BiPd2Te2 (space group P63/mmc)
functional: r²SCAN+rVV10
bulk modulus: 59 GPa

Al4BaO7 (space group Pnma)
functional: r2SCAN meta-GGA
bulk modulus: 39 GPa

In3SbTe2 (space group P-3m1)
functional: r²SCAN+rVV10
bulk modulus: 54 GPa

Rh2Se3O9 (space group P63/m)
functional: r2SCAN meta-GGA
bulk modulus: 41 GPa

ZrYSb2 (space group R-3m)
functional: r²SCAN+rVV10
bulk modulus: 82 GPa

Sr4SiAs4 (space group P42/nmc)
functional: r²SCAN+rVV10
bulk modulus: 48 GPa

Ba4TiN4 (space group P-1)
functional: r2SCAN meta-GGA
bulk modulus: 57 GPa

CsMnCl3 (space group R-3m)
functional: r²SCAN+U+rVV10
bulk modulus: 25 GPa